Calculated properties

Crystal  Case  Method  Remark  Total intrinsic atomic orbital charge on the outer waters [e]
[Ce(H3SiO4)2(H2O)6]+ in aqueous media  square antiprismatic, doublet, ligand bound by 2 O, protonated at O ×6; ligand, in any protonation state: silicate  ωB97M-V/SMD//B3LYP-D4 with 12 explicit outer waters  -  0.41
aqueous [Au(C2H4NO2)2]⁺  square planar, singlet, ligand bound by 2 amine N and 2 carboxyl O; ligand, in any protonation state: glycinate  ωB97M-V/SMD//B3LYP-D4 with 12 explicit outer waters  -  0.17
aqueous [Co(C5H7O2)2(H2O)2] complex  octahedral, quartet, ligand bound by 4 carbonyl O; ligand, in any protonation state: acetylacetonate  ωB97M-V/SMD//B3LYP-D4 with 12 explicit outer waters  -  -0.12
tetracation [Ru(NH3)5(H2O)2]⁴⁺ in an aqueous medium  monocapped trigonal prismatic, singlet  ωB97M-V/SMD//B3LYP-D4 with 12 explicit outer waters  -  0.73
[Ag(C3H3N2)2]− in water  linear, singlet, ligand bound by 2 ring N; ligand, in any protonation state: imidazole  ωB97M-V/SMD//B3LYP-D4 with 12 explicit outer waters  -  -0.34
aqueous [Bi(C2H7O7P2)(H2O)7]²⁺ ion  dodecahedral, singlet, ligand bound by 1 phosphoryl O, protonated at alcohol O and phosphoryl O ×3; ligand, in any protonation state: 1-hydroxyethane-1,1-diphosphonate  ωB97M-V/SMD//B3LYP-D4 with 12 explicit outer waters  -  0.59
[Ir(C3H4N2)(H2O)5]3+ in water  octahedral, singlet, ligand bound by 1 ring N, protonated at ring N; ligand, in any protonation state: imidazole  ωB97M-V/SMD//B3LYP-D4 with 12 explicit outer waters  a structure keeps a stray imaginary mode  0.86
aqueous [VO(C4H4O6)(OH)(H2O)2] complex  octahedral, singlet, ligand bound by 1 alcohol O and 1 carboxyl O, protonated at alcohol O and carboxyl O; ligand, in any protonation state: L-tartrate  ωB97M-V/SMD//B3LYP-D4 with 12 explicit outer waters  -  0.18
aqueous [Sn(NH2OH)(H2O)4]²⁺  roughly square pyramidal, singlet, ligand bound by 1 O on N, protonated at amine N; ligand, in any protonation state: hydroxylamine  ωB97M-V/SMD//B3LYP-D4 with 12 explicit outer waters  -  0.47
aqueous [CrO2(C3H3O4)(OH)(H2O)] complex  trigonal bipyramidal, singlet, ligand bound by 1 carboxyl O, protonated at carboxyl O; ligand, in any protonation state: malonate  ωB97M-V/SMD//B3LYP-D4 with 12 explicit outer waters  a species may have a lower form  0.27